LaCuP (#194) was studied in DFT-r2SCAN, where its theoretical band gap equals 0.00 eV. Cs2PdBr5 (#107) was studied in HSEsol, where its theoretical band gap equals 1.39 eV. LuCuSe2 (#10) was studied in DFT-HSE06, where its theoretical band gap equals 1.62 eV. Within DFT-HSE06, cesium hexafluoroantimonate (#225) is found to have a theoretical band gap of 8.18 eV.